Computed values

With r²SCAN+rVV10, we obtain for the etch step (*O)SiF3 + CF3(g) → *OCF3 + SiF3(g) (CF3• breaking the last Si-O back bond, from the O side; once the site has reacted with 1 HF) on amorphous SiO2 with 4.1 F per nm² (at a site where one Si atom starts bonded to F at 1.56, F at 1.56, F at 1.57, O at 1.60 Å, 1.45 nm² cell) (remark: one patch of a glass that a learned potential made; one site of one small amorphous model; the surface is metastable, as it has a lower form) a Bader charge of the reacting O atom at the transition state of -1.53 e, a Bader charge of the reacting Si atom at the transition state of 3.06 e and a Bader charge of the reacting C atom at the transition state of 2.32 e.